AgGaTe₂ (I4̄2d, #122) by HSE06 with spin-orbit coupling where it matters, averaged at 300 K, over all directions => ⟨mh*⟩ (HSE06) 0.37 m0
In2SnSe4 (C2/m) by HSE06 with spin-orbit coupling where it matters, averaged at 300 K, over all directions => ⟨mh*⟩ (HSE06) 0.28 m0
InS (Pnnm) by HSE06 with spin-orbit coupling where it matters, averaged at 300 K, over all directions => ⟨mh*⟩ (HSE06) 0.58 m0
monoclinic Cu2GeS3 (Cc) by HSE06 with spin-orbit coupling where it matters, averaged at 300 K, over all directions => ⟨mh*⟩ (HSE06) 0.61 m0
Cd₂OSe (I4̄2d, #122) by HSE06 with spin-orbit coupling where it matters, averaged at 300 K, over all directions => ⟨mh*⟩ (HSE06) 1.15 m0
Zn₂BeO₃ (Cmc2₁, #36) by HSE06 with spin-orbit coupling where it matters, averaged at 300 K, over all directions => ⟨mh*⟩ (HSE06) 1.90 m0
In₂SnSe (I4̄2d, #122) by HSE06 with spin-orbit coupling where it matters, averaged at 300 K, over all directions => ⟨mh*⟩ (HSE06) 0.60 m0
InGaN₂ (Pna2₁, #33) by HSE06 with spin-orbit coupling where it matters, averaged at 300 K, over all directions => ⟨mh*⟩ (HSE06) 1.42 m0
MgAuInSe₃ (Cm, #8) by HSE06 with spin-orbit coupling where it matters, averaged at 300 K, over all directions => ⟨mh*⟩ (HSE06) 0.62 m0
GeP2S6 (R3) by HSE06 with spin-orbit coupling where it matters, averaged at 300 K, over all directions => ⟨mh*⟩ (HSE06) 1.84 m0
ZnBe₂S₃ (Cc, #9) by HSE06 with spin-orbit coupling where it matters, averaged at 300 K, over all directions => ⟨mh*⟩ (HSE06) 0.79 m0
GeIBr (P3m1) by HSE06 with spin-orbit coupling where it matters, averaged at 300 K => ⟨mh*⟩ (HSE06) 1.18 m0